Computed values

* pristine Cu(100), surface Cu atom (bonded to 8 Cu, and to Cl of the adsorbate; 0.1 Å above the adsorbate-free surface's top heavy atom; one of 4 alike) beside adsorbed atomic Cl, areal coverage of 0.99 per square nanometer: r2SCAN ΔSCF on r2SCAN+rVV10 geometries core-level Cu 2p3/2 binding energy (from the Fermi level, calibrated to one measured line) 932.52 eV, core-level Cu 2p3/2 binding-energy shift (relative to the substrate's own line) -0.29 eV, initial-state part of the Cu 2p3/2 shift (relative to the substrate's own line) -0.59 eV, final-state (screening) part of the Cu 2p3/2 shift (relative to the substrate's own line) 0.30 eV